DFT results

hexagonal barium silicide [P6/mmm], Zn_{Si}, 1 in 24
functional: HSE06
substitution energy: -0.93 eV

monoclinic silicon ditelluride [C2/c], B_{Si}, 1 in 12
functional: r2SCAN+D3(BJ)-ATM+SOC
substitution energy: 1.61 eV

hexagonal Mo₄GaGeC₂ [P6̄m2], Si_{Ge}, 1 in 4
functional: r2SCAN+SOC
remark: doubtful: it includes the strain energy of another functional's geometry
substitution energy: -0.21 eV

orthorhombic YSc₄O [Cmcm], Ta_{Y}, 1 in 4
functional: r2SCAN
substitution energy: 0.43 eV